Computed values

Crystal & Space group & Case & Functional & Remark & Result \\
\hline
tetragonal BaAg2Zn2 & I4/mmm & - & DFT (PBEsol) & without LO-TO splitting & top zone-centre optical mode 160 1/cm \\
CeOsSi3 & I4mm & - & SCAN & - & density of electronic states g(E) within roughly 0.4 eV on either side of the Fermi level 1.074 states/eV per atom \\
monoclinic In4Al2P5As & Cm & neutral vacant indium site (VIn) (site 2 of 4), 48 atoms per supercell & DFT (PBEsol) & - & net spin magnetic moment per cell 0.904 Bohr magnetons; largest on-site spin moment 0.204 Bohr magnetons \\
cubic IrBiSe & P213 & - & hybrid DFT (HSE06) & - & volume per atom 21 Å3/atom \\
rhombohedral Ge2Bi2STe4 & R3m & neutral vacant germanium site (VGe) (next to 3 Te), 36-atom supercell, referenced to the pure elements & r2SCAN+rVV10 & - & E_f 0.7 eV \\
tetragonal AgAlSiSe4 & I-4 & - & r2SCAN+D3(BJ) & - & m_h* (harmonic average over directions) 0.913 m_e \\
tetragonal Ir3ZnGa2 & P4/mmm & - & DFT (PBEsol) & - & lowest optical phonon frequency at Γ (imaginary shown as negative) 64.09 1/cm \\
trigonal SnSi6C & P3m1 & - & GFN1-xTB (tight binding) & - & density of electronic states g(E) within roughly 0.4 eV on either side of the Fermi level 0.362 states/eV per atom \\
rhombohedral Ni3ZnO7 & R-3 & - & DFT (PBEsol) & - & volume per atom 10 Å3/atom \\
VCrFe4Pt18 & I4/mmm & - & PET-OMat-S (machine-learned potential) & not the ground state & bulk modulus B_0 201 GPa \\
tetragonal Zr3ZnIn2 & P4/mmm & neutral interstitial oxygen (O_i), 24 atoms per supercell & HSE12s & - & density of electronic states g(E) within roughly 0.4 eV on either side of the Fermi level 0.522 states/eV per atom \\
hexagonal K4Na2AsBi & P-6m2 & tellurium at the arsenic position (TeAs), 1 out of 4 & rSCAN & doubtful & net spin magnetic moment per cell 0.238 Bohr magnetons; largest on-site spin moment 0.008 Bohr magnetons \\
SrAg2SbAs & P4/nmm & (100) surface, 6.9 Å film & MS1 & - & electron work function 4.2 eV \\
Rh2Sb & Pnma & (100) surface, 5.7 Å film & hybrid DFT (HSE06) & - & theoretical energy band gap 0.0 eV \\
SrIr2SnSb & P4/nmm & - & r2SCAN-L & - & theoretical energy band gap 0.0 eV \\
(0001)-oriented trigonal Fe2Ni7 surface & P-31m & 18.1 Å thick film & optB88-vdW & - & density of electronic states g(E) within roughly 0.2 eV on either side of the Fermi level 1.042 states/eV per atom; spin polarisation in the vicinity of the Fermi level -69.32 %; largest on-site spin moment 2.621 Bohr magnetons \\
PtAl4Si & P4/mmm & neutral Si vacancy, 24-atom cell, from the pure elements & r2SCAN+rVV10 & doubtful: it includes the strain energy of another functional's geometry & E_f 1.1 eV \\
monoclinic Ca2LaInSeS3 & Pm & - & MACE-MPA-0+D3(BJ) (machine-learned potential) & - & E_form -1.8 eV per atom \\
tetragonal RhNi2Al3 & P4/mmm & silver at the nickel position (AgNi), 1 out of 8 & DFT (PBEsol) & - & substitutional energy 1.5 eV \\
trigonal Co5Ag2Cu & P3m1 & - & DFT (r2SCAN) & - & density of electronic states g(E) within roughly 0.4 eV on either side of the Fermi level 0.628 states/eV per atom; spin polarisation in the vicinity of the Fermi level -57.38 %; largest on-site spin moment 1.988 Bohr magnetons \\
hexagonal Ba3SrTa2O9 & P63/m & nitrogen at the oxygen position (NO) (5-fold site), 1 out of 18 & DFT (r2SCAN) & - & net spin magnetic moment per cell 1 Bohr magnetons; largest on-site spin moment 0.712 Bohr magnetons \\
orthorhombic Pb4S3Se & Pmmm & neutral sulfur on the selenium site (SSe), 32 atoms per supercell & r2SCAN+rVV10 & - & average displacement of first-nearest-neighbor atoms away from the defect site -0.044 Å; max. displacement of host atoms 0.045 Å \\
tetragonal ErPdAsP & P4/nmm & - & hybrid DFT (HSE06) & - & density of electronic states g(E) within roughly 0.4 eV on either side of the Fermi level 0.537 states/eV per atom; spin polarisation in the vicinity of the Fermi level -7.53 %; largest on-site spin moment 3.025 Bohr magnetons \\
hexagonal Zr3PdCu2Al3 & P-62m & silver at the copper position (AgCu), 1 out of 12 & DFT (r2SCAN) & - & a-axis lattice constant 6.601 Å; length of lattice vector c 4.059 Å; doped-site bond distance d_avg, averaged over the 9 nearest neighbours 2.797 Å; per-atom volume change ΔV/V_0 0.704 % \\
NbSe2I2 & - & freestanding sheet & HSE12 & - & E_vac − E_CBM 3.7 eV \\
(100)-oriented monoclinic Sr2PtZn surface & P21/m & 5.8 Å thick film & DFT (PBEsol) & - & surface energy γ 0.6 J m⁻² \\
triclinic Pt4Cu2Al9 & P-1 & neutral vacant aluminum site (VAl) (next to 6 Al and 5 Pt), 30-atom supercell, referenced to the pure elements & hybrid DFT (HSE06) & doubtful: it includes the strain energy of another functional's geometry & E_f 2.5 eV \\
tetragonal Ba5Ag & P4/mmm & - & hybrid DFT (HSE06) & - & theoretical energy band gap 0.0 eV \\
(11-20)-oriented rhombohedral Sc2Zr3Zn2 surface & R3m & 9.5 Å thick film & DFT (r2SCAN) & - & electron work function 3.7 eV \\
orthorhombic In2AlN2As & Imm2 & - & SevenNet-0 (machine-learned potential) & - & E_form -0.2 eV per atom \\
tetragonal La2AgBi & P4/mmm & neutral vacant lanthanum site (VLa), 32 atoms per supercell & HSEsol & - & density of electronic states g(E) within roughly 0.4 eV on either side of the Fermi level 0.686 states/eV per atom \\
trigonal Ta4NbMoC3 & P3m1 & - & hybrid DFT (HSE06) & - & density of electronic states g(E) within roughly 0.4 eV on either side of the Fermi level 0.250 states/eV per atom \\